Calculated properties

[r2SCAN] initially bare amorphous HfO2, with O replaced by 2 Cl at 0.8 per nm², recoil ejection of HfCl from the surface, kick along the outward normal to the group HfCl as a whole with ligands that it shared with its neighbours, which has 5 Hf-O and 1 Cl-Hf bonds to the surface and whose Hf lies 1.50 Å below the highest atom, 1.19 nm² cell at 0 K (remark: a learned potential made the glass): mean length of its Hf–O bonds with the surface prior to the kick = 2.10 Å, Cl–Hf bond length to the surface before the recoil = 2.64 Å, Hf-Cl bond length within the group before the kick = 2.56 Å, total Bader charge of the group before recoil = 1.87 e, pre-kick Bader charge of the kicked Hf = 2.55 e, mean Bader charge on the bonded Hf neighbors before the kick = 2.63 e